DFT results

With HSE06, we obtain for pyrite-type nickel disulfide (Pa3̄) (using the r²SCAN-relaxed structure) a theoretical smallest direct gap of 2.49 eV.